Within r2SCAN molecular dynamics, the recoil ejection of HfCl from the surface of aminated monoclinic HfO2(001), with 3.8 bridging NH2 and 3.8 bridging OH per nm², then modified (added HCl: 1.9 per nm²) (kick along the outward normal to the group HfCl as a whole with ligands that it shared with its neighbours, which has 6 Hf-O and 1 Cl-Hf bonds to the surface and whose Hf lies 3.18 Å below the highest atom, 1.06 nm² cell at 0 K) (remark: not checked against measurements; may be off, as the trajectory didn't conserve energy well) is found to have an outward kinetic energy left to the HfCl(OH)3 once it has escaped (estimated after a recoil of 25.11 eV) of 0.55 eV.